First-principles data

At the r2SCAN level, Y3CuGeSe7 [P63] shows an electron mass (in the ab plane) of 0.71 m_e and an electron mass (along c) of 0.34 m_e.